adsorbate-free Al(111), surface Al atom (bonded to 9 Al, and to Cl of the adsorbate; 0.1 Å above the adsorbate-free surface's top heavy atom) beside the adsorbed product of the step BCl3 → BCl2* + Cl*, coverage 0.91 × 10¹⁴ cm⁻² by RPBE ΔSCF on r2SCAN+rVV10 geometries (remark: its lab check passed, but had no case like this; the product may have lower forms) => Al 2p3/2 binding energy (referenced to the Fermi level, calibrated to one measured line) 73.09 eV, ΔBE(Al 2p3/2) vs. the substrate peak 0.44 eV